{"compound": "reaction RuO(cod)* → Ru(cod)* + O* on Ru(0001)", "system": "cod: 1,5-cyclooctadiene", "method": "rev-vdW-DF2", "remark": "this method puts whole depositions too far uphill", "reaction energy for separately adsorbed reactants and products [eV]": -0.16}
{"compound": "elementary step CH3NC* + * → CH2NC* + H* on Mo(110)", "method": "rev-vdW-DF2", "remark": "not checked against measurements", "reaction energy for separately adsorbed reactants and products [eV]": 0.01}